Calculated properties

- 4H-silicon carbide, pair made of a beryllium dopant on a silicon site and a chlorine dopant on a carbon site, 4H polytype, charge 0, spin 1/2, on the hexagonal site of C and the quasi-cubic site of Si, about C1 symmetry, nucleus: Cl with 3 Si at 2.21 to 2.50 Å and 1 Be at 2.23 Å, part of the defect, 2.5 Å from the atom with the most spin: DFT-HSE06 (remark: the sign means little, as η is near 1) ³⁵Cl NQCC 17.3 MHz, EFG asymmetry (V_xx − V_yy)/V_zz 0.93
- reaction Ru(C2H5)Cp(CO)2* → Ru(C2H5)(CO)2* + (Cp)* on Ru(10-15) precovered with 1.8 (Cp) per nm², 1.69 nm² of surface per periodic cell: optB88-vdW//rev-vdW-DF2 (remark: the same calculation in rev-vdW-DF2 missed its lab check on clean surfaces' barriers; the barrier may be far too high, as the path may not begin at the reactant's lowest pose; DFT didn't follow the whole path) reaction barrier measured from the adsorbed reactant 1.45 eV, transition-state energy relative to the gas-phase reactant -1.75 eV
- amorphous In-Ga-Zn oxide (In:Ga:Zn = 1:1:4), O atom (bonded to 1 In and 3 Zn; 3.06 Å from the defect) at an O vacancy with one H 4.2 Å away (charge -1; as H on metal; the missing O was bonded to 4 Zn; the metals nearest to the vacant site are Zn at 1.5 Å, Zn at 1.7 Å, In at 2.1 Å, Zn at 2.7 Å and Zn at 3.3 Å): HSE06 on r2SCAN geometries (remark: such values missed their lab check; a learned potential made the glass; it may ionize in a larger cell; metals trap two of the electrons, and in HSE06 such forms are almost never as stable as charge +1) nuclear quadrupole coupling constant C_Q of ¹⁷O 3.03 MHz
- bare θ-TaN(0001), ending in Ta, surface Ta atom (bonded to 3 N, and to Mo and Cl of the adsorbate; level with the adsorbate-free surface's top heavy atom) beside reacted MoO2Cl2 (split into ClMo (on Ta), 2 × O (on Ta) and Cl (on Ta)), surface coverage 1.12 nm⁻²: PBEsol ΔSCF on r2SCAN+rVV10 geometries (remark: its lab check passed, but had no case like this; the surface is metastable, as it has a lower form; other products may be lower) ΔBE(Ta 4f7/2) vs. the substrate peak -0.87 eV
- oxidative addition IrCl(CO)2(g) + CH3OH(g) → IrH(CH3O)Cl(CO)2(g): CCSD(T)//ωB97X-D3(BJ) (remark: the same calculation in ωB97M-V missed its lab check on activation energies; its basis overbinds saddles with such heavy atoms, so the barrier is probably too low) enthalpy of activation at 298 K (singlet pathway, from separated reactants) 32.6 kJ mol⁻¹
- W (tungsten) (Pm-3n), interstitial phosphorus (P_i) diffusion, P2 pressure of 1 bar, dilute limit assumed, compound phases excluded: PBEsol + harmonic transition-state theory on rescaled r2SCAN geometries and vibrations (remark: not checked against measurements) base-10 logarithm of the permeability in atoms per meter per second at 100 °C -24.0, base-10 logarithm of the permeability in atoms per meter per second at 400 °C -5.4, base-10 logarithm of the permeability in atoms per meter per second at 800 °C 3.2
- Si(001)-(2×1)-H surface with the in-plane lattice strained −1.5% from its unstrained value, neutral S atom on Si's site, cell cross-section 2.29 nm² parallel to the surface: r2SCAN+rVV10 average S–host bond length, third atomic layer, between dimer rows 2.29 angstrom, mean S–host bond length in the fourth atomic layer (between the dimer rows) 2.46 angstrom, d̄(S–host), fourth layer, under-row site 2.41 angstrom, average S–host bond length for S in the sixth atomic layer 2.44 angstrom, mean S–host bond length in the ninth atomic layer 2.44 angstrom, mean host–S bond length for substitutional S in the top atomic layer, minus that site's H 2.31 angstrom
- surface-fluorinated monoclinic HfO2(001) bearing 7.6 bridging fluorine atoms per square nanometer, surface Hf atom (bonded to 5 O and 2 F, and to O of the adsorbate; 1.4 Å below the adsorbate-free surface's top heavy atom) beside reacted hexafluoroacetylacetone (enol) (split into C5HF6O2 (on Hf) and H (on O)), surface coverage 0.95 nm⁻²: HSE06 ΔSCF on r2SCAN+rVV10 geometries (remark: its lab check passed, but had no case like this; one of several forms of this termination; the surface is metastable, as it has a lower form; its calibration, in a metal, may not carry over; other products may be lower; less sure for a transition metal in a compound) Hf 4f7/2 core ionization energy (relative to the vacuum level of the surface with no adsorbate, calibrated using one experimental peak) 23.41 eV
- loss of one H atom from adsorbed CH3CH(CH2)CH3 to the surface, forming CH3C(CH2)CH3* and H*, on Al-terminated Ni2Al3(10-11): rev-vdW-DF2 (remark: the barrier may be too low, as DFT didn't follow the whole path) C-H bond length in the transition state (breaking bond) 2.06 angstrom, absolute value of the transition-state imaginary frequency, frozen slab 175 1/cm, net adsorbate charge at the transition state from Bader analysis -0.86 e, zero-point energy correction to the forward activation energy -0.14 eV
- TiSi2(C54)(001), rearranged from the bare surface, at 23.0 adsorbed F per nm², simulation cell with a 1.57 nm² cross-section parallel to the surface: r2SCAN+rVV10 (remark: a rebuilt layer, which a real surface needn't reach; from a provisional projection; r2SCAN+rVV10's magnetism here may be an artefact) ICOHP_avg of unbroken back bonds to Si and Ti (pre-modification, surface Ti that bonds to 3 added F) -1.87 eV, avg. ICOHP of intact Ti–Si/Ti–Ti back bonds, after modification, surface Ti with 3 added F -2.16 eV
- Ga3AlP4 (P-43m), Na on Al's site, an ordered alloy: DFT-HSE06 (remark: this charge state isn't settled) nearest-neighbor Na-P distance (charge state -2) 2.54 angstrom, Δr(Na) from the lattice site, q = -2 0.02 angstrom
- gaseous Sb(iPr)2, name: diisopropylantimony: ωB97M-V//ωB97X-D3(BJ) (remark: not checked against measurements) adiabatic EA 1.08 eV
- ZnO (zinc oxide), pair made of a copper dopant on a zinc site and the oxygen vacancy, total spin moment of 1 μB in the 0 charge state and 0 μB in the -1 charge state: DFT-HSE06 (remark: one charge is never the lowest (negative U)) ε(0/1−) − E_v 1.83 eV, E_c − ε(0/1−) 0.72 eV
- reaction Mo((CH3)3CN)2(N(CH3)2)2* + O* → Mo(CH3C(CH2)(CH3)N)((CH3)3CN)(N(CH3)2)2* + OH* on Mo(321) precovered with 7.8 O per nm², 1.67 nm² of surface per periodic cell: rev-vdW-DF2 (remark: the layer rearranges into a higher form than its reference, and a lower one may exist) C-H bond length in the transition state (breaking bond) 1.47 angstrom, length of the forming H-O bond in the transition state 1.21 angstrom, absolute value of the transition-state imaginary frequency, frozen slab 1286 1/cm, net adsorbate charge at the transition state from Bader analysis -2.16 e, zero-point energy correction to the forward activation energy -0.14 eV
- single-layer SnS2 stacked on polar single-layer Al2Se3 with the α-In2Se3 structure, 1×1/1×1 stack, matching strain applied to the polar layer, its 6-fold side facing SnS2 and its polarization P pointing away: rev-vdW-DF2 with spin-orbit coupling (remark: not checked against measurements) valence band edge E_v at the zone centre relative to the vacuum above the top surface -6.439 eV, VBM weight on layer 1 from the bottom 100 %, VBM weight on layer 2 from the bottom 0.00 %, E_C(M) − E_vac,top -5.453 eV, fraction of the CBM probability density in layer 1 from the bottom 6 %, fraction of the CBM probability density in layer 2 from the bottom 94 %
- reaction SiH2Cl2* → SiHCl2* + H* on Si-terminated CoSi2(111) precovered with 2.7 Me-amd per nm², 1.49 nm² cell, Me-amd: N,N'-dimethylacetamidinate: r2SCAN+rVV10//rev-vdW-DF2 (remark: not checked against measurements; the layer rearranges into a lower form than its reference; the layer has a lower arrangement that the search missed) reaction energy relative to isolated adsorbed species, without coadsorbate interactions -0.84 eV
- hydroxylated α-cristobalite SiO2(101) (single silanols, 4.9 OH/nm²), surface O atom (bonded to Si, and to Si of the adsorbate; level with the adsorbate-free surface's top heavy atom) beside the adsorbed product of the step O-SiH2I* + O3 → O-SiHI(OOOH)* (earlier: SiH2I2 binds at O-H and loses I as HI), surface coverage 0.61 nm⁻²: r2SCAN ΔSCF on r2SCAN+rVV10 geometries (remark: its lab check passed, but had no case like this; the product may have lower forms) O 1s core ionization energy (relative to the vacuum level of the surface with no adsorbate, calibrated using one experimental peak) 538.27 eV, ΔBE(O 1s) vs. the substrate peak 0.30 eV, O 1s initial-state shift vs. the substrate line 0.41 eV, core-hole screening contribution to the O 1s BE shift relative to the substrate signal -0.11 eV
- amorphous ternary oxide containing indium and gallium in a mole ratio of 1 to 5, Ga atom (bonded to 4 O; 3.66 Å from the defect) at an O vacancy holding one H (charge +1; as H on metal; the missing O was bonded to 1 In and 2 Ga; nearest metals Ga at 1.8 Å, In at 2.3 Å, Ga at 3.0 Å, Ga at 3.6 Å and Ga at 3.7 Å): DFT-r2SCAN (remark: such values missed their lab check; a learned potential made the glass; includes a lasting rearrangement of the glass) ⁷¹Ga quadrupolar coupling constant C_Q 11.2 MHz, electric-field-gradient (EFG) asymmetry η 0.81
- YAG (YAG) (Ia-3d), scandium dopant on an aluminum site, site 16a, first coordination shell 6 × O, average site–O distance 1.92 Å: r2SCAN with HSE06 band edges only stable charge state 0.00 e
- Ge(110) surface with all other surface sites capped by H, reaction BH2* + H* → BH* + H2(g) (elimination from an adsorbed fragment; the group's H leaves with the other site's H, and its B atom bonds to that site) at two bonded surface atoms (Ge-BH2 and Ge-H), cell cross-section 1.36 nm² parallel to the surface: ωB97M-V//r2SCAN+rVV10 (remark: not checked against measurements; other bonds change too) net reaction energy to the desorbed, separated products 1.98 eV
- the reactant complex of the gas-phase oxidative addition RhCl3 + PH3 → RhH(PH2)Cl3, singlet: r2SCAN-D4//ωB97X-D3(BJ) (remark: not checked against measurements; a ground state's spin is unsure) enthalpy at 298 K with respect to the infinitely separated reactants -188.9 kJ mol⁻¹
- Si52N56H16 model of Si-rich a-SiN:H with 13% hydrogen content, reaction Si-N + HCl → Si-Cl + H-N of one molecule with one Si-N bond, single typical site: bond length 1.71 Å, Si under attack with 4 N neighbors, departing N with 3 Si neighbors and angles to the bond of 105° and 117°: PBE0-D3(BJ) on r2SCAN+rVV10 geometries (remark: the same calculation in r2SCAN+rVV10 missed its lab check on reaction energies; the glass is a bond-switching model; the attacked bond doesn't fully break) E(product) − E(empty glass) − E(free molecule) 0.76 eV
- zinc-blende Si0.5Ge0.5 (F-43m), pair made of a boron dopant on a silicon site and fluorine at an interstitial site, an ordered alloy, charge -1, spin 1/2, about C3v symmetry, nucleus: Si with 4 Ge at 2.40 to 2.41 Å, 5.97 Å from the atom with the most spin, mean of 6 alike: DD-PBE0 on HSE06 geometries (remark: this charge is never the stable one; probably depends on the cell's size) N↑ − N↓ in the atom's Voronoi cell 0.008 electrons
- amorphous Si3N4 substrate covered with NH2 at 4.3 per nm² and NH at 4.3 per nm², etch step (*N)3SiF + HCl(g) → (*N)2SiClF + *NH (HCl breaking the Si-N back bond), 1.16 nm² slab cell, reaction at the Si with starting bonds of 1.61 Å to F and 1.74, 1.74 and 1.75 Å to N, of which the 1.74 Å one is cleaved: HSE06-D3(BJ)//r2SCAN+rVV10 with a CCSD(T) cluster correction (remark: r2SCAN+rVV10 missed its lab check on barriers; a higher saddle may lie on the way; a proton is already shared or passed in the adsorbed state; its edge-sharing tetrahedra may be unusually reactive; one patch of a glass that a learned potential made; one site of one small amorphous model; the saddle covers only a later part of the step; the surface is metastable, as it has a lower form) activation energy from the adsorbed state 2.38 eV
- α-Al2O3 (R-3c), Tc on Al's site, charge +2, spin 1, about C1 symmetry, nucleus: Tc with 6 O at 1.85 to 1.99 Å, part of the defect and with the most spin: DD-PBE0 on HSE06 geometries (remark: not checked against measurements; the sign means little, as η is near 1) e²qQ/h of ⁹⁹Tc 42.7 MHz
- Pd2Si (palladium silicide) (P-62m), interstitial rhenium (Re_i) diffusion: DFT-r2SCAN (remark: not checked against measurements) true interstitial energy above the ground-state configuration on a host lattice site 0.11 eV
- amorphous phase of In-Ga-Zn-O with 2:3:1 cation stoichiometry, O atom (neighbours Ga at 1.89 Å (which has 3 O), Ga at 1.98 Å (5 O), Zn at 2.04 Å (4 O), Zn at 2.24 Å (5 O); 3.48 Å from the defect) at an O vacancy holding one H (charge 0; as H on metal; the missing O was bonded to 2 In, 1 Ga and 1 Zn; nearest metals In at 2.0 Å, Zn at 2.2 Å, Ga at 2.4 Å, In at 2.9 Å and Ga at 3.5 Å): HSE06 on r2SCAN geometries (remark: a learned potential made the glass; it may ionize in a larger cell; this form is never the stable one in HSE06) integrated s spin density within the atom's PAW sphere 0.008 electrons, p-projected spin density integrated over the atomic PAW sphere 0.099 electrons
- Bi diffusion along the coincidence interface of Cu(111) with N-terminated TiN(111), matched at 4:3 surface cells, rotated by 30°, TiN strained by -2.4% and -2.4%: DFT-PBEsol (remark: the same calculation in r2SCAN missed its lab check; an idealized interface) segregation energy relative to the most stable site in bulk Cu (negative = favourable) -0.11 eV
- (-111)-oriented β-ZrF4 surface, reaction Zr(NH3)2* + 4 F* → Zr vacancy + ZrF4(NH3)2(g) at a top Zr atom (originally bonded to 6 F), simulation cell with a 1.80 nm² cross-section parallel to the surface: HSE06-D3(BJ)//r2SCAN+rVV10 (remark: not checked against measurements; a state may be metastable) desorption energy of the etching product 2.71 eV
- amorphous ternary oxide containing gallium and zinc in a mole ratio of 1 to 1, O atom (bonded to 2 Ga and 1 Zn; 2.86 Å from the defect) at an O vacancy (charge 0; the missing O was bonded to 2 Ga and 1 Zn; nearest metals Ga at 1.4 Å, Zn at 1.8 Å, Ga at 2.0 Å, Zn at 3.1 Å and Zn at 3.2 Å): DFT-r2SCAN (remark: not checked against measurements; a learned potential made the glass; with the core hole its sign may differ) O 1s BE shift (initial state only) vs. mean O BE of the defect-free film -0.46 eV, initial-state O 1s core-level shift (CLS) from the same atom's binding energy in the pristine structure -0.01 eV
- initially bare MgO(100), after replacing 8.5 O per nm² by S, 1.41 nm² cell: r2SCAN+rVV10 (remark: a rebuilt layer, which a real surface needn't reach) N_broken (back bonds, per cell) 8
- BN (boron nitride) (F-43m), titanium dopant on a boron site, charge -1, spin 1, about Td symmetry, nucleus: Ti with 4 N at 1.89 Å, part of the defect and with the most spin: DFT-HSE06 N↑ − N↓ in the atom's Voronoi cell 1.578 electrons, PAW-sphere s spin population of the atom 0.014 electrons, p-projected spin magnetization within the atom's PAW sphere 0.010 electrons, d-orbital spin population in the atom's PAW sphere 1.565 electrons